Calculated properties

1. monoclinic GdAlO2 [P21/m]: r²SCAN largest atomic moment 6.84 μB, magnetisation 0.00 T, size of the spin polarisation at Fermi level 0.00 %, lead of parallel spins over the best other order -5 meV per magnetic atom
2. cubic LiTaMnH6 [F-43m]: r²SCAN largest atomic moment 0.37 μB, magnetisation 0.20 T, size of the spin polarisation at Fermi level 98 %, lead of parallel spins over the best other order 17 meV per magnetic atom
3. NaCuMn2Se3 [Cmcm]: r²SCAN largest atomic moment 4.24 μB, magnetisation 0.00 T, lead of parallel spins over the best other order -90 meV per magnetic atom
4. Hf2Mn4CuGa2C3 [Cmcm]: r²SCAN (remark: the magnetic order is undecided) largest atomic moment 2.29 μB, magnetisation 0.00 T, size of the spin polarisation at Fermi level 0.00 %, lead of parallel spins over the best other order -8 meV per magnetic atom
5. trigonal KMgCoFe3O8 [P3]: HSE06 largest atomic moment 3.84 μB, magnetisation 1.31 T
6. monoclinic GaTi4O8 [Cm]: r2SCAN+U (remark: the magnetic order is undecided) largest atomic moment 0.34 μB, magnetisation 0.07 T, size of the spin polarisation at Fermi level 77 %, lead of parallel spins over the best other order 0.0 meV per magnetic atom
7. monoclinic VCr2CoAs3 [C2/m]: r2SCAN+rVV10 (remark: the magnetic order is undecided) largest atomic moment 2.92 μB, magnetisation 0.24 T, size of the spin polarisation at Fermi level 23 %, lead of parallel spins over the best other order -80 meV per magnetic atom
8. rhombohedral Ag3Cu2F9 [R-3c]: r²SCAN (remark: the magnetic order is undecided) largest atomic moment 1.11 μB, magnetisation 0.28 T, lead of parallel spins over the best other order 0.0 meV per magnetic atom